Q: What does r²SCAN give for Ca2Au2Sn in C2/c?
A: The imaginary part of the interband dielectric function at 0.5 eV is 69, the imaginary part of the interband dielectric function at 0.75 eV is 64, the imaginary part of the interband dielectric function at 1 eV is 47, the imaginary part of the interband dielectric function at 1.25 eV is 33, the imaginary part of the interband dielectric function at 1.5 eV is 22 and the imaginary part of the interband dielectric function at 2 eV is 17.

Task: estimate the r²SCAN result for Sc3SnO in P4/mbm.
Answer: imaginary part of the interband dielectric function at 3 eV 12 and imaginary part of the interband dielectric function at 5 eV 8.4

Q: What does r²SCAN give for ScPt2Al in Pmmm?
A: The imaginary part of the interband dielectric function at 3 eV is 10 and the imaginary part of the interband dielectric function at 5 eV is 11.

Q: What does r²SCAN give for SrIrGa5 in P4/mmm?
A: The imaginary part of the interband dielectric function at 0.5 eV is 32, the imaginary part of the interband dielectric function at 0.75 eV is 30, the imaginary part of the interband dielectric function at 1 eV is 31, the imaginary part of the interband dielectric function at 1.25 eV is 39, the imaginary part of the interband dielectric function at 1.5 eV is 35 and the imaginary part of the interband dielectric function at 2 eV is 18.

Q: What does r²SCAN give for La2RhTl8 in P4/mmm?
A: The imaginary part of the interband dielectric function at 3 eV is 10 and the imaginary part of the interband dielectric function at 5 eV is 5.6.

Task: estimate the r²SCAN result for Zr3CuAl3Ge2 in P-62m.
Answer: imaginary part of the interband dielectric function at 3 eV 18 and imaginary part of the interband dielectric function at 5 eV 11

Task: estimate the r²SCAN result for Sr3Rh4Si4 in Immm.
Answer: imaginary part of the interband dielectric function at 3 eV 8.8 and imaginary part of the interband dielectric function at 5 eV 4.1

Q: What does r2SCAN+rVV10 give for Ba4GaI2Br in P2/m?
A: The imaginary part of the interband dielectric function at 3 eV is 2.7 and the imaginary part of the interband dielectric function at 5 eV is 2.1.

Task: estimate the r²SCAN result for Ru2Ga in I4/mmm.
Answer: imaginary part of the interband dielectric function at 0.5 eV 76, imaginary part of the interband dielectric function at 0.75 eV 53, imaginary part of the interband dielectric function at 1 eV 52, imaginary part of the interband dielectric function at 1.25 eV 34, imaginary part of the interband dielectric function at 1.5 eV 30 and imaginary part of the interband dielectric function at 2 eV 28

Q: What does r²SCAN give for Ba2TiIrO6 in Fm-3m?
A: The imaginary part of the interband dielectric function at 3 eV is 5.9 and the imaginary part of the interband dielectric function at 5 eV is 5.6.

Task: estimate the r²SCAN result for CaPd9Bi2 in P4/mmm.
Answer: imaginary part of the interband dielectric function at 0.5 eV 48, imaginary part of the interband dielectric function at 0.75 eV 62, imaginary part of the interband dielectric function at 1 eV 43, imaginary part of the interband dielectric function at 1.25 eV 35, imaginary part of the interband dielectric function at 1.5 eV 35 and imaginary part of the interband dielectric function at 2 eV 30

Task: estimate the r²SCAN result for Ca5Cu2Sn5 in Immm.
Answer: imaginary part of the interband dielectric function at 0.5 eV 37, imaginary part of the interband dielectric function at 0.75 eV 24, imaginary part of the interband dielectric function at 1 eV 24, imaginary part of the interband dielectric function at 1.25 eV 17, imaginary part of the interband dielectric function at 1.5 eV 11 and imaginary part of the interband dielectric function at 2 eV 14

Task: estimate the r2SCAN+rVV10 result for Ba4NTe2 in I4/mmm.
Answer: imaginary part of the interband dielectric function at 3 eV 2.3 and imaginary part of the interband dielectric function at 5 eV 5.9

Task: estimate the r²SCAN result for YPd4In3 in P4/mmm.
Answer: imaginary part of the interband dielectric function at 0.5 eV 41, imaginary part of the interband dielectric function at 0.75 eV 18, imaginary part of the interband dielectric function at 1 eV 11, imaginary part of the interband dielectric function at 1.25 eV 14, imaginary part of the interband dielectric function at 1.5 eV 14 and imaginary part of the interband dielectric function at 2 eV 9.1

Q: What does r²SCAN give for TiVB4 in P6/mmm?
A: The imaginary part of the interband dielectric function at 0.5 eV is 25, the imaginary part of the interband dielectric function at 0.75 eV is 27, the imaginary part of the interband dielectric function at 1 eV is 33, the imaginary part of the interband dielectric function at 1.25 eV is 32, the imaginary part of the interband dielectric function at 1.5 eV is 24 and the imaginary part of the interband dielectric function at 2 eV is 18.

Q: What does r²SCAN give for VCo2Zn in P4/mmm?
A: The imaginary part of the interband dielectric function at 0.5 eV is 40, the imaginary part of the interband dielectric function at 0.75 eV is 32, the imaginary part of the interband dielectric function at 1 eV is 28, the imaginary part of the interband dielectric function at 1.25 eV is 25, the imaginary part of the interband dielectric function at 1.5 eV is 27 and the imaginary part of the interband dielectric function at 2 eV is 30.

Task: estimate the r²SCAN result for TaNb3Ir4 in Pmma.
Answer: imaginary part of the interband dielectric function at 3 eV 24 and imaginary part of the interband dielectric function at 5 eV 14

Q: What does r²SCAN give for Ta3C2As in P63/mmc?
A: The imaginary part of the interband dielectric function at 0.5 eV is 112, the imaginary part of the interband dielectric function at 0.75 eV is 63, the imaginary part of the interband dielectric function at 1 eV is 54, the imaginary part of the interband dielectric function at 1.25 eV is 36, the imaginary part of the interband dielectric function at 1.5 eV is 32 and the imaginary part of the interband dielectric function at 2 eV is 29.

Q: What does r²SCAN give for GaAl7 in Fm-3m?
A: The imaginary part of the interband dielectric function at 0.5 eV is 149, the imaginary part of the interband dielectric function at 0.75 eV is 99, the imaginary part of the interband dielectric function at 1 eV is 36, the imaginary part of the interband dielectric function at 1.25 eV is 21, the imaginary part of the interband dielectric function at 1.5 eV is 25 and the imaginary part of the interband dielectric function at 2 eV is 30.

Task: estimate the r²SCAN result for ZrNbSn in I4/mmm.
Answer: imaginary part of the interband dielectric function at 3 eV 14 and imaginary part of the interband dielectric function at 5 eV 9.8

Task: estimate the r²SCAN result for Ca5LaPd6 in Cmmm.
Answer: imaginary part of the interband dielectric function at 0.5 eV 47, imaginary part of the interband dielectric function at 0.75 eV 46, imaginary part of the interband dielectric function at 1 eV 41, imaginary part of the interband dielectric function at 1.25 eV 30, imaginary part of the interband dielectric function at 1.5 eV 23 and imaginary part of the interband dielectric function at 2 eV 10

Q: What does r²SCAN give for BaIrAs2 in Cmcm?
A: The imaginary part of the interband dielectric function at 0.5 eV is 36, the imaginary part of the interband dielectric function at 0.75 eV is 34, the imaginary part of the interband dielectric function at 1 eV is 27, the imaginary part of the interband dielectric function at 1.25 eV is 18, the imaginary part of the interband dielectric function at 1.5 eV is 16 and the imaginary part of the interband dielectric function at 2 eV is 14.

Q: What does r²SCAN give for CaYPdGa in F-43m?
A: The imaginary part of the interband dielectric function at 3 eV is 11 and the imaginary part of the interband dielectric function at 5 eV is 7.1.

Q: What does r²SCAN give for Nb5Au4Si4 in I4/m?
A: The imaginary part of the interband dielectric function at 3 eV is 16 and the imaginary part of the interband dielectric function at 5 eV is 13.

Q: What does r²SCAN give for Ca5Pt3 in I4/mcm?
A: The imaginary part of the interband dielectric function at 3 eV is 6.8 and the imaginary part of the interband dielectric function at 5 eV is 5.5.

Q: What does r²SCAN give for TmZnSn2 in P4/nmm?
A: The imaginary part of the interband dielectric function at 0.5 eV is 81, the imaginary part of the interband dielectric function at 0.75 eV is 34, the imaginary part of the interband dielectric function at 1 eV is 21, the imaginary part of the interband dielectric function at 1.25 eV is 16, the imaginary part of the interband dielectric function at 1.5 eV is 18 and the imaginary part of the interband dielectric function at 2 eV is 25.

Task: estimate the r²SCAN result for Ba2Pd6GaP in R-3m.
Answer: imaginary part of the interband dielectric function at 3 eV 11 and imaginary part of the interband dielectric function at 5 eV 5.0

Task: estimate the r2SCAN+U result for KMg4Mn6O15 in Im-3m.
Answer: imaginary part of the interband dielectric function at 3 eV 2.3 and imaginary part of the interband dielectric function at 5 eV 6.9

Task: estimate the r²SCAN result for Y3Zn9Si2 in Immm.
Answer: imaginary part of the interband dielectric function at 0.5 eV 62, imaginary part of the interband dielectric function at 0.75 eV 52, imaginary part of the interband dielectric function at 1 eV 41, imaginary part of the interband dielectric function at 1.25 eV 30, imaginary part of the interband dielectric function at 1.5 eV 24 and imaginary part of the interband dielectric function at 2 eV 23

Q: What does r²SCAN give for PrAg2In in Fm-3m?
A: The imaginary part of the interband dielectric function at 3 eV is 13 and the imaginary part of the interband dielectric function at 5 eV is 7.4.

Q: What does r²SCAN give for La5NiSn2 in Pbam?
A: The imaginary part of the interband dielectric function at 3 eV is 12 and the imaginary part of the interband dielectric function at 5 eV is 7.6.

Task: estimate the r²SCAN result for Pa2Ir6B in Fm-3m.
Answer: imaginary part of the interband dielectric function at 0.5 eV 20, imaginary part of the interband dielectric function at 0.75 eV 43, imaginary part of the interband dielectric function at 1 eV 46, imaginary part of the interband dielectric function at 1.25 eV 34, imaginary part of the interband dielectric function at 1.5 eV 23 and imaginary part of the interband dielectric function at 2 eV 24